{"formula": "Si(001)–SiO2 interface", "case": "added F atom (bonded to 2 Si at 1.68 to 1.77 Å with an angle of 167°; 0.3 Å into the amorphous SiO2 from the interface) at a regular Si-Si bond with added F (charge +1; 0.2 Å into the amorphous SiO2 from the interface) in a stack", "xc": "hybrid DFT (HSE06)", "remark": "one small model of the interface", "IAO partial charge on F in the ground state [e]": -0.45}
{"formula": "1L WSe2 covered by amorphous HfO2", "case": "added F atom (bonded to 1 Hf at 1.92 Å; 0.1 Å into the monolayer WSe2 from the interface) at a Se vacancy with added 2 F (charge -1; spin moment 1 μB; 1.3 Å into the monolayer WSe2 from the interface) in a stack", "xc": "HSE06 on HSE06+D3(BJ) geometries", "remark": "one small model of the interface", "IAO partial charge on F in the ground state [e]": -0.52}
{"formula": "SiO2 on the polar faces of GaN", "case": "added F atom (bonded to 1 Ga at 1.76 Å; 0.9 Å into the amorphous SiO2 from the interface at the Ga face (0001) of GaN) at a Ga dangling bond (backed by three N) with added F (charge 0; at the interface at the Ga face (0001) of GaN) in a stack", "xc": "hybrid DFT (HSE06)", "remark": "one small model of the interface", "IAO partial charge on F in the ground state [e]": -0.53}